r2SCAN run on 3C-carborundum [F-43m, #216], Nb(C) defect, charge +3, Nb relaxed off the site, like an interstitial beside a vacancy finished: displacement of Nb from the lattice site = 1.36 Å